Within PET-MAD-S 1.6+D3(BJ) (machine-learned potential), Y2Ga2AlInN6 (space group No. 1) (P1 order with 57% unlike pairs) is found to have an energy relative to the P1 order with 71% unlike pairs of 0.172 meV/atom.